{"formula": "cubic GaN", "case": "ε_biax = +1.2% in the (110) plane", "xc": "Tersoff (force field)", "E_strain [meV per atom]": 3.914, "average in-plane stress (σxx + σyy)/2 (tensile > 0) [GPa]": 4.544}
{"formula": "TiVSi4", "sg": "Amm2", "case": "+2.4% biaxial strain in the (010) plane, other dimensions held", "xc": "PET-OMat-S (machine-learned potential)", "E_strain [meV per atom]": 14.21, "average in-plane stress (σxx + σyy)/2 (tensile > 0) [GPa]": 6.652}
{"formula": "Pd4GeSi3", "sg": "Pm", "case": "+2.4% biaxial strain in the (001) plane", "xc": "PET-OMat-S (machine-learned potential)", "E_strain [meV per atom]": 9.223, "average in-plane stress (σxx + σyy)/2 (tensile > 0) [GPa]": 3.965}
{"formula": "Ta₃Nb₂Ru₅", "sg": "P2/m", "case": "shear strain of +6.75% between the [001] and [010] directions", "xc": "PET-OMat-S (machine-learned potential)", "E_strain [meV per atom]": 22.97, "tangential stress [GPa]": 6.691}
{"formula": "Sr₄ScNbO₈", "sg": "C2/m", "case": "+1% axial strain in the [010] direction", "xc": "PET-OMAD-S (machine-learned potential)", "E_strain [meV per atom]": 0.984, "uniaxial stress σ (positive in tension) [GPa]": 2.168}
{"formula": "Ru4Ge3C", "sg": "R3", "case": "+1% uniaxial strain along [0001]", "xc": "PBE", "E_strain [meV per atom]": 1.167, "uniaxial stress σ (positive in tension) [GPa]": 2.741}
{"formula": "ε-FeSi", "case": "ε_biax = +1% in the (111) plane", "xc": "PBE", "E_strain [meV per atom]": 3.084, "average in-plane stress (σxx + σyy)/2 (tensile > 0) [GPa]": 4.505}
{"formula": "Mg₂NiCd₂Zn", "sg": "F222", "case": "+2% axial strain in the [100] direction", "xc": "PET-OMat-S (machine-learned potential)", "E_strain [meV per atom]": 1.462, "uniaxial stress σ (positive in tension) [GPa]": 1.253}